We ran r2SCAN+rVV10 on orthorhombic TiSiTe$_{4}$ in Cmc2$_{1}$, No. 36 and found that its net magnetization is 0.0 Bohr magnetons per atom. When orthorhombic Pb$_{7}$PtTi$_{16}$O$_{40}$ in Amm2, No. 38 is calculated with r2SCANh, the net magnetization is 0.0 Bohr magnetons per atom.